Simulation summary

Within SevenNet-l3i5+D3(BJ) (machine-learned potential), GdTeF [P4/nmm] is found to have a lowest optical phonon at the zone centre (negative if imaginary) of 59.43 cm⁻¹. Ba2PtCuSb2 [P-6m2] was studied in HSE06 (remark: without LO-TO splitting), where its highest zone-center phonon frequency equals 182 cm⁻¹. RuAl5 [P-62m] was studied in HSE06 (remark: without LO-TO splitting), where its highest zone-center phonon frequency equals 412 cm⁻¹. Within vdW-DF-C09, TiInSn [Cmcm] (remark: doubtful: it includes the strain energy of another functional's geometry) is found to have a formation energy of -0.19 eV per atom. Within PBE0, spinel cadmium indium oxide [Fd-3m] (uniaxial [001] strain of +1%, laterally clamped) (remark: without LO-TO splitting) is found to have a highest zone-center phonon frequency of 604 cm⁻¹. 3R-niobium(IV) sulfide (+0.75% [11-20]/[1-100] shear strain) was studied in r²SCAN+D3(BJ), where its density of states within about 0.2 eV of the Fermi level equals 0.922 states/eV per atom, its mean Fermi velocity equals 2.190 10⁵ m/s, its energy relative to the unstrained cell equals 0.204 meV/atom and its shear stress equals 0.447 GPa. Rb2CuBi [Cmcm] was studied in SG4, where its formation energy equals -0.12 eV per atom. Within PBEsol, Al4La [I4/mmm] is found to have a volume of 20.7 Å³ per atom. NbWMo2 [F-43m] was studied in HSE06, where its theoretical band gap equals 0.00 eV. Within r2SCAN, ordered LaZn0.5Hg0.5HfAs3 [Pm] (remark: doubtful: the cell and its end members may not have kept one structure) is found to have an energy of mixing from LaZnHfAs3 and LaHgHfAs3 in the P21/m structure of 4.503 meV/atom. Within HSEsol, Sn4As7N [R3] is found to have a theoretical band gap of 0.00 eV. Within r2SCAN, YScGeO5 [C2/c] is found to have a mean electronic relative permittivity of 3.793 and a long-wavelength refractive index (mean over directions) of 1.948. Within r²SCAN-L, Ta2Ru [P-3m1] is found to have a density of states within about 0.2 eV of the Fermi level of 0.383 states/eV per atom. Within LDA, orthorhombic copper germanium selenide is found to have a density of states within about 0.2 eV of the Fermi level of 0.152 states/eV per atom. LaIrP [I41md] was studied in PBEsol, where its density of states within about 0.2 eV of the Fermi level equals 0.610 states/eV per atom, its Drude plasma energy (mean over directions) equals 3.097 eV, its Drude plasma energy (in the basal plane) equals 3.221 eV, its Drude plasma energy (along c) equals 2.831 eV, its resistivity times mean free path, ρλ (mean over directions) equals 19.39 10⁻¹⁶ Ω m² and its resistivity times mean free path, ρλ (in the basal plane) equals 17.87 10⁻¹⁶ Ω m². Within PET-OMAD-S (machine-learned potential), V4As2CN [P-3m1] (remark: without LO-TO splitting) is found to have a highest zone-center phonon frequency of 666 cm⁻¹.